First-principles data

PBEsol gives Lu₂PdAg [P4/mmm, No. 123] (uniaxial strain ∥ [110]: +0.5%) (remark: without LO-TO splitting) a maximum zone-center phonon frequency (no LO-TO splitting) of 128 1/cm.
r2SCAN gives Pt₇Ni₂ [P-31m, No. 162] (P = 5 GPa) (remark: without LO-TO splitting) a maximum zone-center phonon frequency (no LO-TO splitting) of 212 1/cm.
PBEsol gives ordered AlP₀.₂₅As₀.₇₅ [P3m1, No. 156] a cell volume per atom of 22 Å3/atom.
r2SCAN gives KAs₃ [I4/mcm, No. 140] (remark: doubtful: it relaxed to a cell whose proportions differ from the given one's by over 8%) a ΔHf of 0.1 eV atom⁻¹.
PBEsol predicts that ordered In₀.₇₅Al₀.₂₅P [R3m, No. 160] (shear strain of +0.75% between the [11-20] and [0001] directions) (remark: without LO-TO splitting) has a maximum zone-center phonon frequency (no LO-TO splitting) of 429 1/cm.
MACE-MPA-0 (machine-learned potential) gives Au₂AgCuIn₂ [C2, No. 5] a Hill shear modulus of 15.32 GPa, an aggregate Young's modulus Y (VRH) of 43.20 GPa, an isotropic Poisson ratio (VRH) of 0.410, a vL (polycrystal) of 2.961 km/s, a speed of sound (shear waves, polycrystal) of 1.157 km/s and a Debye temperature ΘD from the average sound velocity of 145.8 K.
r2SCAN-L predicts that Nb₃Au₂ [I4/mmm, No. 139] has a ΔHf of -0.1 eV atom⁻¹.
LDA gives MgYGaO₄ [Imma, No. 74] (remark: doubtful) a harmonic mean of the directional hole effective masses of 1.772 m_0.
PET-MAD-S 1.6 (machine-learned potential) gives ScHfCu₄ [P4/mmm, No. 123] (remark: without LO-TO splitting) a maximum zone-center phonon frequency (no LO-TO splitting) of 250 1/cm.
r2SCAN+rVV10 gives TiCu₂Si [P4/mmm, No. 123] a cell volume per atom of 13 Å3/atom.
HSE06 predicts that BaMgGe [Pnma] has a calculated minimum vertical band gap of 0.374 eV.
r2SCAN gives SrPb₅Te₆ [C2/m, No. 12] (P = 3 GPa) (remark: without LO-TO splitting) a maximum zone-center phonon frequency (no LO-TO splitting) of 140 1/cm.